[DFT (r2SCAN)] copper oxide Cu2O (Pn-3m), (111) face, 4.8 Å film: E_surf = 0.97 J m-2